formula	space group	system	theory	d<sub>min</sub>(Al–S), q = +1 [Å]	displacement of Al from the lattice site in charge state +1 [Å]	d<sub>min</sub>(Al–S), q = 0 [Å]	displacement of Al from the lattice site in charge state 0 [Å]	d<sub>min</sub>(Al–S), q = -1 [Å]	displacement of Al from the lattice site in charge state -1 [Å]
ordered GeSe<sub>0.25</sub>S<sub>0.75</sub>	P-1	Al-on-Ge substitution, an ordered alloy, on the 2i site with 3 S neighbours at a mean 2.44 Å	HSE06	2.25	0.70	2.33	0.23	2.35	0.10